* tetragonal Au$_2$PdPbO$_4$ [I$\bar{4}$m2]: SevenNet-0 (machine-learned potential) lowest Γ-point phonon frequency excluding acoustic modes (imaginary reported as negative) -219.7 1/cm